Simulation summary

Compound & Symmetry & Case & Theory & G0W0 hole density-of-states effective mass [mₑ] \\
\hline
MgCdZn2Be4Te8 & P-4 & start: r²SCAN, carriers: holes & G0W0 from r2SCAN, with spin-orbit coupling where it matters, at 300 K & 0.87 \\
In4Al5As9 & I-4m2, No. 119 & start: r²SCAN, carriers: holes & G0W0 from r2SCAN, with spin-orbit coupling where it matters, at 300 K & 0.50 \\
β-indium(II) selenide & - & start: HSE06, carriers: holes & G0W0 from HSE06, with spin-orbit coupling where it matters, at 300 K & 0.60 \\